| Compound | Space group | Theory | Result |
|---|---|---|---|
| In2Pd3Ba | Cmcm | r2SCAN | mean Bader basin volume (Ba) 28.8 Å³; mean Bader basin volume (Pd) 23.8 Å³; mean Bader basin volume (In) 20.1 Å³ |
| PuAc2Na3Se6 | C2/m | r2SCAN+rVV10 | mean Bader basin volume (Na) 10.0 Å³; mean Bader basin volume (Ac) 25.5 Å³; mean Bader basin volume (Pu) 22.0 Å³; mean Bader basin volume (Se) 40.5 Å³ |
| LaNiRhB2C | I-4m2 | r2SCAN | mean Bader basin volume (La) 18.4 Å³; mean Bader basin volume (Ni) 12.2 Å³; mean Bader basin volume (Rh) 16.6 Å³; mean Bader basin volume (B) 6.2 Å³; mean Bader basin volume (C) 14.2 Å³ |
| Mn2Pr3Sb3O14 | R-3m | r2SCAN+U | mean Bader basin volume (Pr) 16.8 Å³; mean Bader basin volume (Mn) 10.8 Å³; mean Bader basin volume (Sb) 9.0 Å³; mean Bader basin volume (O) 13.7 Å³ |